DFT results

r2SCAN+rVV10 gives a shorted capacitor of polar (Pca21) Hf0.5Zr0.5O2 (111) between Pt(111) electrodes (6 cation planes thick, ordered alloy, fcc Pt strained to fit the film, abrupt single-domain model, polarization counted from cubic fluorite, polarized from bottom to top, with one O vacancy just above cation plane 5 from the bottom (by its place in the cubic fluorite), on a site that is fourfold in the bulk, one per 45 Å², neutral cell) (remark: not checked against measurements; an electrode reconstructed) an uncorrected vacancy formation energy referenced to O₂ at 0 K of 5.62 eV, a defect-induced Bader electron gain of the bottom electrode's own atoms of 0.19 and an electron donation from the defect to the top electrode (TE) atoms by Bader partitioning of 0.58.

PBEsol on r2SCAN+rVV10 geometries predicts that the short-circuited IrO₂(101)/wz-AlN(0001)/IrO₂(101) heterostructure with each electrode terminated by its O plane (8 cation planes thick, rutile IrO2 strained to fit the film, single domain, polarized from bottom to top, with one N vacancy in the outermost layer at the top interface, one per 50 Å², neutral cell) (remark: not checked against measurements; an electrode reconstructed) has an uncorrected vacancy formation energy referenced to N₂ at 0 K of 3.19 eV.

r2SCAN+rVV10 predicts that ferroelectric orthorhombic (Pca2_1) Hf₀.₅Zr₀.₅O₂(001) sandwiched between CoAl(110) electrodes under short-circuit conditions (8 cation planes thick, ordered alloy, CsCl-type CoAl strained to fit the film, abrupt single-domain model, polarization counted from cubic fluorite, polarized from bottom to top, with one O vacancy in the outermost layer at the top interface, one per 79 Å², neutral cell) (remark: not checked against measurements; the electrode is strained by up to 6.9%; the defect may be spread over several sites) has an uncorrected vacancy formation energy referenced to O₂ at 0 K of 4.22 eV, a defect-induced Bader electron gain of the bottom electrode's own atoms of 0.17 and an electron donation from the defect to the top electrode (TE) atoms by Bader partitioning of 0.83.

PBEsol with a finer k-mesh on r2SCAN+rVV10 geometries gives the short-circuited TaN(111)/wz-Al₀.₆₇Sc₀.₃₃N(0001)/TaN(111) heterostructure with each electrode terminated by its Ta plane (8 cation planes thick, ordered alloy with zigzag chains of the rarer cation, rock-salt TaN strained to fit the film, abrupt single-domain model, polarized from bottom to top, with one N vacancy in the outermost layer at the bottom interface, one per 55 Å², neutral cell) (remark: not checked against measurements; the electrode is strained by up to 5.4%; an electrode reconstructed) an uncorrected vacancy formation energy referenced to N₂ at 0 K of 2.80 eV.